Simulation summary

[r2SCAN+SOC] Ca1 Ge1 Se2 (space group Pm), p-type carriers (remark: The undoped crystal's own electrons and holes change the coefficient by 10 μV/K or more up to 10¹⁸ per cm³ at 900 K, and the second set's often at heavier doping and lower temperature too. Those values hang on the gap, and on giving electrons and holes the same relaxation time. r2SCAN usually makes a gap too narrow. HSE06 gives these bands a gap of 1.05 eV): Seebeck coefficient (1e+18 cm⁻³ doping, 600 K) = 529 uV/K, Seebeck coefficient (1e+19 cm⁻³ doping, 600 K) = 339 uV/K, Seebeck coefficient (1e+20 cm⁻³ doping, 600 K) = 184 uV/K, Seebeck coefficient (1e+21 cm⁻³ doping, 600 K) = 72 uV/K
[DFT-r2SCAN] Li2MnSnS4 (space group Pna21), at 300 K: third-order anharmonic force in classically sampled thermal configurations as a percent of the harmonic force = 22, percentage share of four-phonon interactions in the scattering of heat-conducting phonons = 11
[DFT-HSE06] Cs2WBr6 (cesium hexabromotungstate(IV)) (space group Fm-3m): electronic contribution to the dielectric constant = 3.54, optical refractive index = 1.88, birefringence Δn = 0.000, sub-gap reflectivity R = 0.094, high-frequency polarizability α∞ = 33.3 Å³ per formula unit
[DFT-r2SCAN] Au1 Ca1 In1 (space group Pnma): % change in a per 1% change in cell volume = 0.47, per cent change in b-axis length for a unit-cell volume change of 1 per cent = 0.27, percentage change in lattice constant c for a volume change of 1% = 0.26